r2SCAN meta-GGA run on LaTiSiGe2 (I-4m2) finished: DOS near E_F (about ±0.2 eV) = 0.627 states/eV per atom, free-carrier plasma energy averaged over all directions = 2.819 eV, in-plane Drude plasma frequency = 3.047 eV, intraband plasma energy for polarisation parallel to the c axis = 2.297 eV, mean ρ_0 × λ over crystal directions = 21.98 10⁻¹⁶ Ω m², ρ_0λ within the basal plane = 18.90 10⁻¹⁶ Ω m²